DFT-r2SCAN run on low-density a-InGaZnO4 containing one V_O, ρ = 5.53 g cm⁻³, O–(2 In, 1 Ga) sites, mean value (remark: a learned potential made the glass; not checked against measurements) finished: energy relative to the mean O site, charge state +2 = 0.01 eV